[WC] elemental bismuth [P4/nmm]: density of states within about 0.4 eV of the Fermi level = 0.572 states/eV per atom
[DFT (PBE)] Pt4S3Se3Te2 [Pm], -0.8% axial strain in the [010] direction: density of states within about 0.4 eV of the Fermi level = 0.231 states/eV per atom
[DFT (PBE)] CoFe2Pt [P4/mmm], at the lattice parameters of RuFe2Pt: density of states within about 0.4 eV of the Fermi level = 1.040 states/eV per atom, largest spin moment on one atom = 2.859 μB
[DFT (PBEsol)] Fe2GaO4 [Imma] (remark: doubtful): density of states within about 0.4 eV of the Fermi level = 0.522 states/eV per atom, spin polarisation near the Fermi level = 11.31 %
[r2SCAN+rVV10] NbSi5C6 [P3m1], at the lattice parameters of GeSi5C6: density of states within about 0.4 eV of the Fermi level = 0.174 states/eV per atom
[DFT (PBEsol)] TiTaAl4 [Imma], -1.5% axial strain in the [010] direction: density of states within about 0.4 eV of the Fermi level = 0.457 states/eV per atom, energy relative to the unstrained cell = 1.833 meV/atom, uniaxial stress, positive in tension = -2.616 GPa
[DFT (PBE)] Au9InSnSb [P4mm]: density of states within about 0.4 eV of the Fermi level = 0.339 states/eV per atom
[rev-vdW-DF2] Sn8C7Ge [P3m1], +1.6% (0001) biaxial strain: density of states within about 0.4 eV of the Fermi level = 0.116 states/eV per atom, mean in-plane stress, positive in tension = 3.215 GPa
[DFT (r2SCAN)] Mg14AlSb [P-6m2]: density of states within about 0.4 eV of the Fermi level = 0.374 states/eV per atom
[DFT (LDA)] Ge4TeS3Se4 [P3m1]: density of states within about 0.4 eV of the Fermi level = 0.296 states/eV per atom
[DFT (PBEsol)] Mg2Mn3AlS8 [R-3m], at the lattice parameters of Mg2Mn3AlSe8: density of states within about 0.4 eV of the Fermi level = 0.374 states/eV per atom, spin polarisation near the Fermi level = 94.48 %, largest spin moment on one atom = 3.831 μB
[WC] elemental antimony [Cmmm]: density of states within about 0.4 eV of the Fermi level = 0.540 states/eV per atom
[DFT (LDA)] Ti4S2Se3Te3 [P3m1], at the lattice parameters of Mo4S2Se3Te3: density of states within about 0.4 eV of the Fermi level = 0.770 states/eV per atom
[optB88-vdW] MnFe2Pd3Ni6 [Pmm2]: density of states within about 0.4 eV of the Fermi level = 0.858 states/eV per atom, spin polarisation near the Fermi level = -42.93 %, largest spin moment on one atom = 3.465 μB
[DFT (r2SCAN)] NiCo2Se4 [Fd-3m], -3% (001) biaxial strain: density of states within about 0.4 eV of the Fermi level = 0.453 states/eV per atom
[PW91] CoIn2 [C2/c] (remark: doubtful): density of states within about 0.4 eV of the Fermi level = 0.818 states/eV per atom
[DFT (r2SCAN)] NaVS2 [C2/m], +4.5% biaxial strain in the (001) plane (remark: doubtful: the cells may be in different spin or electronic states, so their differences needn't come from the stated change): density of states within about 0.4 eV of the Fermi level = 0.476 states/eV per atom, largest spin moment on one atom = 1.802 μB
[PBE+D3(BJ)] Au4Ga4SSe7 [P3m1], at 2 GPa: density of states within about 0.4 eV of the Fermi level = 0.492 states/eV per atom
[DFT (LDA)] Pd2Ni5 [R-3m], NM calculation (remark: doubtful: the average over energy may be far from the value at the Fermi level itself, and can even change the other way): density of states within about 0.4 eV of the Fermi level = 2.029 states/eV per atom
[WC] HfTi3Nb2N6 [P3m1], P = 4 GPa: density of states within about 0.4 eV of the Fermi level = 0.408 states/eV per atom
[PBE+D3(BJ)] LiC12 [P6/mmm]: density of states within about 0.4 eV of the Fermi level = 0.128 states/eV per atom
[DFT (PBEsol)] Nb7MoN8 [Pmm2]: density of states within about 0.4 eV of the Fermi level = 0.226 states/eV per atom
[DFT (LDA)] ScMn2AlAs [I4mm], no spin: density of states within about 0.4 eV of the Fermi level = 1.413 states/eV per atom, energy relative to the ferromagnetic start = 194.1 meV per Mn atom
[DFT (PBE)] TaNb6C7 [P-6m2]: density of states within about 0.4 eV of the Fermi level = 0.760 states/eV per atom
[DFT (r2SCAN)] Ta3NbCr2N6 [Pm], NM calculation: density of states within about 0.4 eV of the Fermi level = 0.545 states/eV per atom
[optB86b-vdW] W2MoN3 [Imm2], Imm2-type order, 50% pairs of dissimilar atoms: density of states within about 0.4 eV of the Fermi level = 0.543 states/eV per atom
[DFT (PBE)] Os2B3C [Pmn2_1], P = 12 GPa: density of states within about 0.4 eV of the Fermi level = 0.362 states/eV per atom
[vdW-DF-cx] TaMo3Te8 [P-6m2] (remark: doubtful): density of states within about 0.4 eV of the Fermi level = 0.267 states/eV per atom
[DFT (PBE)] PtPdNi2Si4 [Pm], +2.4% (100) biaxial strain: density of states within about 0.4 eV of the Fermi level = 0.306 states/eV per atom
[DFT (PBE)] Nb3ZrO8 [I-42m], -0.75% biaxial strain in the (110) plane (remark: doubtful): density of states within about 0.4 eV of the Fermi level = 0.725 states/eV per atom
[DFT (PBEsol)] Co4NiSi10 [I4/mmm], -3% biaxial strain in the (110) plane (remark: doubtful: the differences between the cells may be largely numerical noise or rounding): density of states within about 0.4 eV of the Fermi level = 0.275 states/eV per atom
[PW91] HfZrTi2N4 [F222]: density of states within about 0.4 eV of the Fermi level = 0.406 states/eV per atom